Simulation summary

At the r²SCAN+D3(BJ) level, a sheet of SSeW in Pnma (1-layer) shows an EA of 3.74 eV.
At the HSE06 level, the (010) AtBa2N2 surface in C2/c (4.4 Å slab) (remark: doubtful: it includes the strain energy of another functional's geometry) shows a surface energy of 0.36 J m-2.
According to GGA-PBEsol, La4Se7S in P1 has a ΔE_mix vs. P21/c LaSe2 and P21/c LaS2 of -1.946 meV per atom.
According to r²SCAN+SOC, the (100) surface of Ta2Mo in C2/m (12.0 Å film) (remark: doubtful: it includes the strain energy of another functional's geometry) has a surface energy of 3.21 J m-2.
According to LDA, a neutral Zr-on-Cu antisite in Zr3PdCu2Al3 in P31m (27-atom cell) has a density of states within about 0.4 eV of the Fermi energy of 0.638 states/eV per atom.
According to GGA-PBEsol, the (010) intermetallic W3Mo2 surface in Fmmm (8.9 Å slab) has a workfunction of 4.86 eV.
According to GGA-PBEsol, the (10-10) facet of titanium nitride Ti3N in R-3c (7.3 Å slab) has a workfunction of 3.24 eV.
According to r²SCAN, Bi on the Mg site (site 1 of 3) in magnesium cadmium zinc sulfide Mg3CdZn2S6 in Cm (sublattice concentration 1/9) has an a of 13.33 Å, a unit-cell edge length b of 3.981 Å, a lattice parameter c of 11.30 Å, an average of the 4 shortest interatomic distances from the doping site of 2.811 Å and a lattice volume change on a per-atom basis of 2.411 %.
According to PBEsol+DMFT, neutral Mn on the Ir site in barium manganese iridium arsenide BaMnIrAs2 in I-4m2 (25-atom simulation cell) (remark: not the ground state) has a maximum long-time d-shell magnetic moment in the paramagnetic phase of 3.372 Bohr magnetons and a largest unscreened (instantaneous) d-shell local moment of 3.570 Bohr magnetons.
According to HSE06, a neutral Li interstitial in Na2NiH4 in I4/mmm (35-atom cell, from the pure elements) (remark: doubtful: it includes the strain energy of another functional's geometry) has a ΔEf of 1.46 eV.
At the r²SCAN level, Bi on the Sn site in Ag2S3SeSnSr in P1 (sublattice concentration 1/4) shows an energy of substitution of 1.46 eV.
According to HSE06, the hafnium nickel aluminum antimonide Hf2Ni2AlSb in I-42d has a calculated energy gap of 0.66 eV.